Q: What does r²SCAN give for hexagonal La₂Zn₃Cd (P6̄m2) (remark: doubtful: the cell and its end members may not have kept one structure)?
A: The mixing energy relative to LaCd₂ and LaZn₂ in the P6/mmm structure is 20.89 meV atom⁻¹.